Simulation summary

L12 Mn₃Ge (Pm3̄m), +2.4% uniaxial strain along [001] by HSE06 → net magnetic moment 3.2 μB per atom [experimental value: unstrained Mn3Ge (D0_22, I4/mmm): saturation moment per atom 0.23 μB (298 K, composition Mn3.4Ge)]
Mo1 S4 Te1 (P2/m), +1% biaxial strain in the (100) plane by optB88-vdW → net magnetic moment 0.0 μB per atom
Al1 Co1 Ir1 Ta1 (Pmmm) by WC → net magnetic moment 0.1 μB per atom
Al2 Fe1 Rh3 (P4/mmm), +3% uniaxial strain along [100], other dimensions held by LDA → net magnetic moment 0.7 μB per atom
YCo2SiP (I4mm) by mBEEF → net magnetic moment 0.2 μB per atom
F6 Ni1 W1 (R3̄) by PBEsol+SOC → net magnetic moment 0.0 μB per atom
1T-MnSe2 (P-3m1) by optB86b-vdW → net magnetic moment 0.9 μB per atom [experimental value: MnSe2 (P-3m1): saturation moment per atom 1.3 μB (monolayer, film, approximate, MBE-grown on GaSe-seeded GaAs)]
ordered Pt₄NiZn₀.₅Hg₀.₅ (I4/mmm) by optB88-vdW → net magnetic moment 0.2 μB per atom